Simulation summary

* θ-alumina (C2/m, #12), N_{O}-Mg_{Al}, charge state +1, S = 1/2, at the O site coordinated by 3 Al (mean bond length 1.83 Å) and the Al site coordinated by 6 O (mean bond length 1.93 Å), approximately C1 symmetry: PBEsol on HSE06 geometries N↑ − N↓ summed over all Al atoms 0.01 electrons, N↑ − N↓ summed over all Mg atoms 0.01 electrons, N↑ − N↓ summed over all N atoms 0.65 electrons, N↑ − N↓ summed over all O atoms 0.33 electrons
* aluminum nitride, Os_{Al}, charge state +3, S = 1, approximately C_3v symmetry: DD-PBE0 on HSE06 geometries N↑ − N↓ summed over all Al atoms 0.14 electrons, N↑ − N↓ summed over all N atoms 0.69 electrons, N↑ − N↓ summed over all Os atoms 1.16 electrons